First-principles data

Task: estimate the r²SCAN result for the (100) EuFCl surface [P4/nmm] (8.0 Å thick film).
Answer: E$_{vac}$ − E$_{VBM}$ 2.24 eV

Task: estimate the r²SCAN result for a Cd substitutional on In (CdIn) in Ga$_{5}$InSb$_{6}$ [P1] (1 in every 4 substituted).
Answer: calculated energy separation between the highest filled and lowest empty states 0.000 eV

Q: What does MACE-MPA-0 (machine-learned potential) give for an O substitutional on S (OS) (5-fold site) in Sc$_{3}$S$_{4}$ [P$\bar{1}$] (1 in every 16 substituted)?
A: The energy of substitution is -1.51 eV.

Q: What does HSE give for a neutral Zn vacancy (site 1 of 6) in Zn6SeTe5 [Pm] (24-atom cell)?
A: The calculated largest gap near E$_{F}$ is 2.222 eV and the calculated energy separation between the highest filled and lowest empty states is 0.000 eV.

Q: What does LDA give for LaTeO4F [C2/m]?
A: The conduction-band effective mass is 0.85 m_0.

Task: estimate the GGA-PBEsol result for the (110) Fr$_{5}$Br$_{2}$I$_{3}$ surface [C2/m] (10.1 Å thick film).
Answer: calculated smallest valence-to-conduction band gap at the same k-point 3.315 eV

Task: estimate the CAM-B3LYP result for NbCs$_{2}$SBr$_{5}$ [I4mm].
Answer: calculated largest gap near E$_{F}$ 5.337 eV and calculated energy separation between the highest filled and lowest empty states 5.337 eV

Task: estimate the GGA-PBEsol result for Pb$_{11}$SnAgCuNi$_{6}$ [Pm].
Answer: volume 21.4 Å^3/atom

Q: What does r²SCANh give for LiNaFr$_{2}$Te$_{2}$ [P$\bar{4}$m2]?
A: The calculated band gap E$_{g}$ is 2.78 eV.

Task: estimate the vdW-DF2 result for the (100) Al$_{2}$BaGe$_{2}$ surface [I4/mmm] (6.4 Å thick film).
Answer: workfunction 4.02 eV

Q: What does MACE-MPA-0 (machine-learned potential) give for Ni$_{4}$Mg$_{2}$C [I4$_{1}$/amd]?
A: The isotropic shear modulus μ (Hill approximation) is 64.98 GPa, the Hill-averaged Young's modulus is 166.5 GPa, the elastic modulus C$_{11}$ is 251.2 GPa, the elastic modulus C$_{12}$ is 82.07 GPa, the elastic modulus C$_{13}$ is 80.88 GPa and the elastic modulus C$_{33}$ is 169.4 GPa.

Task: estimate the HSE result for the (11$\bar{2}$0) Hg$_{2}$NaRbBr$_{6}$ surface [R$\bar{3}$] (10.7 Å thick film) (remark: doubtful: the cells may differ in a second way, such as a distortion that only some of them made, so their differences needn't come from the stated change).
Answer: calculated band gap E$_{g}$ 3.83 eV

Task: estimate the r²SCAN+D3(BJ) result for the (110) CdCN$_{2}$ surface [I$\bar{4}$2d] (3.4 Å thick film).
Answer: CBM depth below vacuum 2.69 eV

Q: What does LDA give for the (010) InZn$_{2}$Y$_{8}$ surface [C2/m] (7.7 Å thick film)?
A: The workfunction is 2.62 eV.

Task: estimate the r²SCAN result for the (110) PdNaKSe$_{2}$ surface [Cmc2$_{1}$] (14.3 Å thick film) (remark: doubtful: the gap is so narrow that the bands may be crossed or inverted).
Answer: calculated smallest valence-to-conduction band gap at the same k-point 0.054 eV

Task: estimate the HSE result for an I substitutional on Te (ITe) (site 5 of 7) in HgCd$_{5}$MgTe$_{7}$ [P1] (1 in every 14 substituted).
Answer: calculated largest gap near E$_{F}$ 1.294 eV and calculated energy separation between the highest filled and lowest empty states 0.000 eV

Task: estimate the HSE result for a Bi substitutional on Sb (BiSb) (site 1 of 2) in Sr$_{8}$Sb$_{5}$Te [I$\bar{4}$] (1 in every 10 substituted).
Answer: density of states within about 0.4 eV of the Fermi energy 0.470 states/eV per atom

Task: estimate the LDA result for Pt4Ni3PdAu4Ga4 [I4mm].
Answer: density of states within about 0.4 eV of the Fermi energy 0.363 states/eV per atom

Q: What does r²SCAN give for a sheet of GaAlS3 [Cmc21] (2 layers)?
A: The m$_{h}$* (harmonic average over directions) is 1.781 m_0.

Q: What does PET-OMAD-S (machine-learned potential) give for the neutral Mg vacancy (VMg) in CuPd$_{2}$Mg [P4/mmm] (32-atom cell, chemical potentials of the pure elements) (remark: doubtful: it relaxed to a cell whose proportions differ from the given one's by over 8%)?
A: The formation energy E$_{f}$ is 2.82 eV.

Q: What does r²SCAN+D3(BJ) give for the (11$\bar{2}$0) Li$_{2}$HCl surface [R$\bar{3}$m] (5.0 Å thick film) (remark: doubtful: it includes the strain energy of another functional's geometry)?
A: The specific surface energy is 0.55 J m-2.

Task: estimate the HSE result for the neutral Zn vacancy (VZn) (site 2 of 2) in Zn$_{3}$CdSe$_{2}$Te$_{2}$ [Amm2] (32 atoms per supercell).
Answer: calculated largest gap near E$_{F}$ 1.617 eV and calculated energy separation between the highest filled and lowest empty states 0.000 eV

Q: What does r²SCAN+SOC give for Au substituting for Pd (next to 8 Pd and 4 Sc) in LaScPd6 [P4/mmm] (1 in 24) (remark: doubtful: it includes the strain energy of another functional's geometry)?
A: The energy of substitution is -0.26 eV.

Q: What does HISS give for an In substitutional on Ge (InGe) in Cu$_{2}$GeS$_{3}$ [Imm2] (1 in every 5 substituted)?
A: The density of states within about 0.4 eV of the Fermi energy is 0.156 states/eV per atom.